- the (310) twin boundary in MnP-type NiSi: LAK + Landauer transport (remark: the same calculation in r2SCAN missed its lab check on pure metals' clean boundaries) specific resistance 1.11 fΩ m², mean electron reflection probability 40.6 %, Landauer conductance per area 0.3654 ×10¹⁵ S/m²
- Σ11 (441)/(-2-25)[1-10] asymmetric tilt grain boundary in fcc Ir: PBEsol + Landauer transport (remark: the same calculation in r2SCAN missed its lab check) specific resistance 0.579 fΩ m², mean electron reflection probability (incident from the (441) grain) 53.7 %, mean electron reflection probability (incident from the (-2-25) grain) 54.3 %, Landauer conductance per area 0.9336 ×10¹⁵ S/m²
- Σ37 (610)[001] symmetric tilt grain boundary in fcc Rh: LAK + Landauer transport (remark: the same calculation in r2SCAN missed its lab check) specific resistance 0.285 fΩ m², mean electron reflection probability 40.6 %, Landauer conductance per area 1.425 ×10¹⁵ S/m²
- bcc Mo(110) / about 7 Å of melt-quenched MoO2 / fcc Cu(111) junction, the lowest in energy of 3 small samples, listed from the bottom up, matched at 11:14 surface cells, strained by up to 1.7%, each crystal's close-packed rows turned from the last one's by 4°: r²SCAN + Landauer transport (remark: this method missed its lab check on sharp joins of pure metals; a learned potential made the glass; the film has reacted with the leads) specific resistance 7.78 fΩ m², mean electron reflection probability (incident from the lower Mo) 90.0 %, mean electron reflection probability (incident from the upper Cu) 89.7 %, Landauer conductance per area 0.1154 ×10¹⁵ S/m²
- Σ3 (7 7 -11)/(-5 -5 13) [1-10] asymmetric tilt grain boundary in aluminum, fcc phase: LAK + Landauer transport (remark: the same calculation in r2SCAN missed its lab check) specific resistance 0.293 fΩ m², mean electron reflection probability (incident from the (7 7 -11) grain) 28.3 %, mean electron reflection probability (incident from the (-5 -5 13) grain) 29.7 %, Landauer conductance per area 0.9873 ×10¹⁵ S/m²
- fcc Ir(111) / 1 atomic plane of rock-salt TiN(001) / fcc Ir(111) junction, listed from the bottom up, matched at 16:11:16 surface cells, strained by up to 2.4%, each crystal's close-packed rows turned from the last one's by 4° then 4°, the two leads aligned: PBEsol + Landauer transport (remark: the same calculation in r2SCAN missed its lab check on sharp joins of pure metals; an idealized interface) specific resistance 1.27 fΩ m², mean electron reflection probability 71.0 %, Landauer conductance per area 0.5584 ×10¹⁵ S/m²
- Σ43 (761)[-111] symmetric tilt grain boundary in bcc W: r²SCAN + Landauer transport (remark: this method missed its lab check) specific resistance 1.03 fΩ m², mean electron reflection probability 45.6 %, Landauer conductance per area 0.4416 ×10¹⁵ S/m²
- bcc-Ta(110)/hcp-Ru(0001) interface, the lowest in energy of 3 small samples, listed from the bottom up, matched at 9:11 surface cells, strained by up to 0.1%, each crystal's close-packed rows turned from the last one's by 5°, with about 50% of the atoms exchanged at random between the two interfacial planes: PBEsol+SOC + Landauer transport (remark: the same calculation in r2SCAN missed its lab check on sharp joins of pure metals; the mixing is imposed, and needn't be stable) specific resistance 0.956 fΩ m², mean electron reflection probability (incident from the lower Ta) 62.9 %, mean electron reflection probability (incident from the upper Ru) 61.0 %, Landauer conductance per area 0.6484 ×10¹⁵ S/m²
- the asymmetric 41.0° grain boundary (1 -11 7)/(3 -3 1) (Σ57) in CsCl-type NiAl: r²SCAN + Landauer transport (remark: this method missed its lab check on pure metals' clean boundaries; a form of nearly equal energy has another resistance) specific resistance 1.03 fΩ m², mean electron reflection probability (incident from the (1 -11 7) grain) 51.0 %, mean electron reflection probability (incident from the (3 -3 1) grain) 52.0 %, Landauer conductance per area 0.5009 ×10¹⁵ S/m²
- (11-22) twin boundary of TaN with the WC structure: r²SCAN + Landauer transport (remark: this method missed its lab check on pure metals' clean boundaries; sensitive to the cell, as the crystal has few channels) specific resistance 46.0 fΩ m², mean electron reflection probability 57.7 %, Landauer conductance per area 0.01256 ×10¹⁵ S/m²
- 59° asymmetrical (-9 3 4)//(7 -1 -16) boundary in C11b-structured WSi2: PBEsol+SOC + Landauer transport (remark: the same calculation in r2SCAN missed its lab check on pure metals' clean boundaries; a lower structure may exist; sensitive to the cell, as the crystal has few channels) specific resistance 19.1 fΩ m², mean electron reflection probability (incident from the (-9 3 4) grain) 71.8 %, mean electron reflection probability (incident from the (7 -1 -16) grain) 76.5 %, Landauer conductance per area 0.03874 ×10¹⁵ S/m²
- Σ13 (31-40)[0001] symmetric tilt grain boundary in hcp Os: PBEsol + Landauer transport (remark: the same calculation in r2SCAN missed its lab check) specific resistance 1.09 fΩ m², mean electron reflection probability 56.0 %, Landauer conductance per area 0.5118 ×10¹⁵ S/m²